Calculations on Y2NiZnC (P4/mmm) with DFT-r2SCAN yield an electrons per atom (filled shells, C 2p) of 3.5 and a band centre from the Fermi level (filled shells, C 2p) of -3.55 eV. Calculations on V5Fe2 (C2/m) with DFT-r2SCAN yield an electrons per atom (filled shells, V 3d) of 4.0, a band centre from the Fermi level (filled shells, V 3d) of -1.78 eV, an electrons per atom (filled shells, Fe 3d) of 6.8 and a band centre from the Fermi level (filled shells, Fe 3d) of -2.66 eV. Calculations on Ca2PtSi3 (P6/mmm) with DFT-r2SCAN yield an electrons per atom (filled shells, Pt 5d) of 9.2, a band centre from the Fermi level (filled shells, Pt 5d) of -3.59 eV, an electrons per atom (filled shells, Si 3p) of 3.3 and a band centre from the Fermi level (filled shells, Si 3p) of -3.12 eV. With r2SCAN+U, we obtain for CuCoAlO4 (P41) an electrons per atom (filled shells, Cu 3d) of 9.1, a band centre from the valence band top (filled shells, Cu 3d) of -3.49 eV, an electrons per atom (filled shells, Co 3d) of 7.2, a band centre from the valence band top (filled shells, Co 3d) of -1.88 eV, an electrons per atom (filled shells, Al 3p) of 0.6 and a band centre from the valence band top (filled shells, Al 3p) of -4.48 eV. Calculations on Sc2TiNi3 (Immm) with DFT-r2SCAN yield an electrons per atom (filled shells, Sc 3d) of 1.9, a band centre from the Fermi level (filled shells, Sc 3d) of -1.90 eV, an electrons per atom (filled shells, Ti 3d) of 3.0, a band centre from the Fermi level (filled shells, Ti 3d) of -2.36 eV, an electrons per atom (filled shells, Ni 3d) of 8.8 and a band centre from the Fermi level (filled shells, Ni 3d) of -2.26 eV. With r2SCAN+rVV10, we obtain for EuICl (Pnma) an electrons per atom (filled shells, Eu 5d) of 1.1, an electrons per atom (filled shells, Eu 4f) of 7.0, a band centre from the valence band top (filled shells, Eu 4f) of -0.08 eV, an electrons per atom (filled shells, I 5p) of 5.3, a band centre from the valence band top (filled shells, I 5p) of -3.90 eV and an electrons per atom (filled shells, Cl 3p) of 5.4. Calculations on BaSrCa (Fmm2) with DFT-r2SCAN yield an electrons per atom (filled shells, Ba 5p) of 6.0 and a band centre from the Fermi level (filled shells, Ba 5p) of -14.65 eV. Calculations on C13H14Cl2F6N3P (P-1) with r2SCAN+rVV10 yield an electrons per atom (filled shells, C 2p) of 2.8, a band centre from the valence band top (filled shells, C 2p) of -4.97 eV, an electrons per atom (filled shells, H 1s) of 0.7, a band centre from the valence band top (filled shells, H 1s) of -5.72 eV, an electrons per atom (filled shells, P 3p) of 0.8 and a band centre from the valence band top (filled shells, P 3p) of -7.78 eV. Calculations on La3Pd7As4 (C2/m) with DFT-r2SCAN yield an electrons per atom (filled shells, La 5d) of 2.0, a band centre from the Fermi level (filled shells, La 5d) of -2.94 eV, an electrons per atom (filled shells, La 4f) of 0.2, a band centre from the Fermi level (filled shells, La 4f) of -2.04 eV, an electrons per atom (filled shells, Pd 4d) of 9.3 and a band centre from the Fermi level (filled shells, Pd 4d) of -3.07 eV. Calculations on Y3RhPt2Sn3 (P-62m) with DFT-r2SCAN yield an electrons per atom (filled shells, Y 4d) of 2.1, a band centre from the Fermi level (filled shells, Y 4d) of -2.69 eV, an electrons per atom (filled shells, Rh 4d) of 8.4, a band centre from the Fermi level (filled shells, Rh 4d) of -2.61 eV, an electrons per atom (filled shells, Pt 5d) of 9.0 and a band centre from the Fermi level (filled shells, Pt 5d) of -3.54 eV. With DFT-r2SCAN, we obtain for Y2CoAuAl4 (Amm2) an electrons per atom (filled shells, Al 3p) of 2.3 and a band centre from the Fermi level (filled shells, Al 3p) of -2.91 eV. With DFT-r2SCAN, we obtain for Mg2AlO2(BO3) (Pbam) an electrons per atom (filled shells, Al 3p) of 0.7, a band centre from the valence band top (filled shells, Al 3p) of -3.49 eV, an electrons per atom (filled shells, B 2p) of 1.0, a band centre from the valence band top (filled shells, B 2p) of -4.65 eV, an electrons per atom (filled shells, O 2p) of 5.2 and a band centre from the valence band top (filled shells, O 2p) of -2.43 eV. Calculations on YIrGa3 (Pm-3m) with DFT-r2SCAN yield an electrons per atom (filled shells, Ga 4p) of 2.1 and a band centre from the Fermi level (filled shells, Ga 4p) of -3.79 eV. With DFT-r2SCAN, we obtain for thorium diarsenide (Pnma) an electrons per atom (filled shells, Th 6d) of 2.6, an electrons per atom (filled shells, Th 5f) of 0.6, a band centre from the Fermi level (filled shells, Th 5f) of -1.83 eV, an electrons per atom (filled shells, As 4s) of 1.6, a band centre from the Fermi level (filled shells, As 4s) of -10.46 eV and an electrons per atom (filled shells, As 4p) of 3.5. Calculations on C13H10BrClN2PdS (P-1) with r2SCAN+rVV10 yield an electrons per atom (filled shells, Cl 3p) of 5.0 and a band centre from the valence band top (filled shells, Cl 3p) of -3.47 eV. With r2SCAN+rVV10, we obtain for NaCePdSe3 (P21/m) an electrons per atom (filled shells, Ce 5d) of 2.2, an electrons per atom (filled shells, Ce 4f) of 1.0, a band centre from the Fermi level (filled shells, Ce 4f) of -1.07 eV, an electrons per atom (filled shells, Pd 4d) of 9.1, a band centre from the Fermi level (filled shells, Pd 4d) of -2.73 eV and an electrons per atom (filled shells, Se 4p) of 4.5. With DFT-r2SCAN, we obtain for Sc3HfNi8 (R3m) an electrons per atom (filled shells, Sc 3d) of 2.0, a band centre from the Fermi level (filled shells, Sc 3d) of -2.40 eV, an electrons per atom (filled shells, Hf 5d) of 3.2, a band centre from the Fermi level (filled shells, Hf 5d) of -2.75 eV, an electrons per atom (filled shells, Ni 3d) of 8.8 and a band centre from the Fermi level (filled shells, Ni 3d) of -2.18 eV. With DFT-r2SCAN, we obtain for LaVSi (P4/nmm) an electrons per atom (filled shells, La 5d) of 2.3, a band centre from the Fermi level (filled shells, La 5d) of -1.76 eV, an electrons per atom (filled shells, La 4f) of 0.1, a band centre from the Fermi level (filled shells, La 4f) of -1.30 eV, an electrons per atom (filled shells, V 3d) of 3.9 and a band centre from the Fermi level (filled shells, V 3d) of -1.35 eV. With DFT-r2SCAN, we obtain for Y2Ir5Ga4 (Fmmm) an electrons per atom (filled shells, Y 4d) of 1.8, a band centre from the Fermi level (filled shells, Y 4d) of -2.69 eV, an electrons per atom (filled shells, Ir 5d) of 8.1, a band centre from the Fermi level (filled shells, Ir 5d) of -2.66 eV, an electrons per atom (filled shells, Ga 4s) of 1.1 and a band centre from the Fermi level (filled shells, Ga 4s) of -7.27 eV. With DFT-r2SCAN, we obtain for AgInGa2 (C2/m) an electrons per atom (filled shells, Ag 4d) of 9.7, a band centre from the Fermi level (filled shells, Ag 4d) of -5.54 eV, an electrons per atom (filled shells, In 5s) of 1.1, a band centre from the Fermi level (filled shells, In 5s) of -5.26 eV, an electrons per atom (filled shells, In 5p) of 1.9 and a band centre from the Fermi level (filled shells, In 5p) of -3.79 eV. Calculations on Hf2CoPd (C2/m) with DFT-r2SCAN yield an electrons per atom (filled shells, Hf 5d) of 3.0, a band centre from the Fermi level (filled shells, Hf 5d) of -2.40 eV, an electrons per atom (filled shells, Co 3d) of 7.8, a band centre from the Fermi level (filled shells, Co 3d) of -2.08 eV, an electrons per atom (filled shells, Pd 4d) of 9.2 and a band centre from the Fermi level (filled shells, Pd 4d) of -3.85 eV. With DFT-r2SCAN, we obtain for TiCo4Pt (F-43m) an electrons per atom (filled shells, Ti 3d) of 3.0, a band centre from the Fermi level (filled shells, Ti 3d) of -2.28 eV, an electrons per atom (filled shells, Co 3d) of 7.7, a band centre from the Fermi level (filled shells, Co 3d) of -3.11 eV, an electrons per atom (filled shells, Pt 5d) of 9.0 and a band centre from the Fermi level (filled shells, Pt 5d) of -3.92 eV. Calculations on Tm(NO3)3 (P21/c) with r2SCAN+rVV10 yield an electrons per atom (filled shells, Tm 5d) of 1.2, a band centre from the valence band top (filled shells, Tm 5d) of -4.37 eV, an electrons per atom (filled shells, N 2p) of 1.8, a band centre from the valence band top (filled shells, N 2p) of -7.58 eV, an electrons per atom (filled shells, O 2p) of 4.4 and a band centre from the valence band top (filled shells, O 2p) of -3.04 eV. With r2SCAN+rVV10, we obtain for C12H12Cl2N2O3 (P-1) an electrons per atom (filled shells, C 2p) of 2.6, a band centre from the valence band top (filled shells, C 2p) of -5.24 eV, an electrons per atom (filled shells, H 1s) of 0.7, a band centre from the valence band top (filled shells, H 1s) of -5.71 eV, an electrons per atom (filled shells, O 2p) of 4.5 and a band centre from the valence band top (filled shells, O 2p) of -4.02 eV. With DFT-r2SCAN, we obtain for Mg2BiN (R-3m) an electrons per atom (filled shells, Bi 6s) of 1.9, a band centre from the Fermi level (filled shells, Bi 6s) of -10.91 eV, an electrons per atom (filled shells, Bi 6p) of 3.6, a band centre from the Fermi level (filled shells, Bi 6p) of -2.69 eV, an electrons per atom (filled shells, N 2p) of 5.0 and a band centre from the Fermi level (filled shells, N 2p) of -2.68 eV. Calculations on Ca3Cu2Ga4 (C2/m) with DFT-r2SCAN yield an electrons per atom (filled shells, Cu 3d) of 9.8, a band centre from the Fermi level (filled shells, Cu 3d) of -2.91 eV, an electrons per atom (filled shells, Ga 4s) of 1.4, a band centre from the Fermi level (filled shells, Ga 4s) of -6.15 eV, an electrons per atom (filled shells, Ga 4p) of 2.7 and a band centre from the Fermi level (filled shells, Ga 4p) of -2.08 eV. Calculations on Ru2ZrSn (P4/mmm) with DFT-r2SCAN yield an electrons per atom (filled shells, Sn 5p) of 2.7 and a band centre from the Fermi level (filled shells, Sn 5p) of -4.35 eV. With r2SCAN+rVV10, we obtain for TlBaPS4 (P21/m) an electrons per atom (filled shells, Tl 6s) of 1.9, a band centre from the valence band top (filled shells, Tl 6s) of -3.66 eV, an electrons per atom (filled shells, Tl 6p) of 0.9, an electrons per atom (filled shells, Ba 5p) of 6.0, a band centre from the valence band top (filled shells, Ba 5p) of -11.83 eV and an electrons per atom (filled shells, P 3p) of 2.8. With DFT-r2SCAN, we obtain for Nb2MnGa3 (R-3m) an electrons per atom (filled shells, Nb 4d) of 4.3, a band centre from the Fermi level (filled shells, Nb 4d) of -2.02 eV, an electrons per atom (filled shells, Mn 3d) of 5.7, a band centre from the Fermi level (filled shells, Mn 3d) of -2.61 eV, an electrons per atom (filled shells, Ga 4s) of 0.9 and a band centre from the Fermi level (filled shells, Ga 4s) of -7.68 eV. Calculations on C3H4Cl2N4O4 (Cc) with r2SCAN+rVV10 yield an electrons per atom (filled shells, N 2p) of 2.6, a band centre from the valence band top (filled shells, N 2p) of -5.85 eV, an electrons per atom (filled shells, Cl 3p) of 4.9 and a band centre from the valence band top (filled shells, Cl 3p) of -3.23 eV. With DFT-r2SCAN, we obtain for U2PtCu3Si4 (P-4m2) an electrons per atom (filled shells, Cu 3d) of 9.7, a band centre from the Fermi level (filled shells, Cu 3d) of -3.79 eV, an electrons per atom (filled shells, Si 3p) of 3.0 and a band centre from the Fermi level (filled shells, Si 3p) of -3.80 eV. With DFT-r2SCAN, we obtain for Hf4RhCu (P4/mmm) an electrons per atom (filled shells, Hf 5d) of 3.1, a band centre from the Fermi level (filled shells, Hf 5d) of -1.85 eV, an electrons per atom (filled shells, Rh 4d) of 8.3, a band centre from the Fermi level (filled shells, Rh 4d) of -3.19 eV, an electrons per atom (filled shells, Cu 3d) of 9.7 and a band centre from the Fermi level (filled shells, Cu 3d) of -3.39 eV.